Q: What does r2SCAN give for ScZrTe (space group P4/nmm)?
A: The nearest neighbours (Zr–Zr) is 2.91 Å and the nearest neighbours (Sc–Te) is 2.92 Å.